Simulation summary

SnSi5C6 (P3m1) / HSE06@PBE / computed lowest direct band-gap energy E_dir 3.387 eV
Zn2SSe (P-4m2), +1.5% biaxial strain parallel to (001) / PBE / electron band mass 0.12 m₀
rocksalt PbTe (Fm-3m), -1.5% uniaxial deformation along [111] / PBE / computed lowest direct band-gap energy E_dir 0.813 eV; vs measured: unstrained PbTe (rocksalt, Fm-3m): smallest direct gap = 0.32 eV (300 K)
Ti3SnC2Ge2 (P3m1) / PBE / volumetric mass density 5.083 g/cm³ / average nearest-neighbor distance ⟨d_NN⟩ 2.231 Å / cell parameter a 3.312 Å / lattice constant c 14.84 Å / mean first-shell distance at the Ti site 2.448 Å
Ga5NP2As2 (R3m) / GFN1-xTB (tight binding) / volume 21.2 Å3/atom
CuRb5Se3 (P-62m), +3% biaxial strain parallel to (11-20) / PBE / cell parameter a 9.256 Å / lattice constant c 5.345 Å / volumetric mass density 3.136 g/cm³ / average nearest-neighbor distance ⟨d_NN⟩ 3.012 Å / shortest Rb nearest-neighbour distance 3.349 Å / longest Rb–neighbour distance in the first coordination sphere 3.633 Å
B20 NiSi (P2_13) / LDA / formation enthalpy -0.52 eV per atom; vs measured: NiSi (Pnma): formation enthalpy = -89.6 kJ/mol (298 K)
Al3As2Sb (Imm2), applied [100]–[001] shear of +3.38% / PBE / average nearest-neighbor distance ⟨d_NN⟩ 2.512 Å / shortest As nearest-neighbour distance 2.487 Å / longest As–neighbour distance in the first coordination sphere 2.531 Å
bcc Ni / LDA / magnetic moment per atom 0.53 μB per atom; vs measured: Ni (bcc, Im-3m): saturation moment per atom = 0.52 μB (film, grown on GaAs(100), thickness up to 3.5 nm)
Ga3InCdMgO8 (R3m) / MACE-MPA-0 (machine-learned potential) / volume 11.9 Å3/atom
TiPbO2S (P4mm), under an applied pressure of 5 GPa / HSE06 / computed band gap 1.58 eV
Sn2Si3 (Imm2) / r²SCAN / DOS within ~0.2 eV of E_F 0.044 states/eV per atom
Zn5SSe2Te2 (Imm2), -2.4% uniaxial deformation along [100], cell otherwise fixed / LDA / hole effective mass (harmonic mean over directions) 0.197 m₀
Al3InAs4 (P-43m) / HSE06@PBE / computed lowest direct band-gap energy E_dir 1.885 eV
V2Ga3As3 (R32) / r²SCAN / DOS within ~0.2 eV of E_F 0.405 states/eV per atom / spin polarisation of the electronic states near the Fermi level 18.10 % / highest spin magnetic moment among all atomic sites 1.729 μB
PbSnSi6 (P-42m) / PBE (remark: doubtful) / elastic stiffness coefficient c44 51.64 GPa / Poisson's ratio (Hill) 0.251 / longitudinal sound velocity v_l (polycrystalline) 5.299 km s⁻¹ / polycrystalline transverse sound velocity 3.056 km s⁻¹ / Debye temperature from elastic constants 348.5 K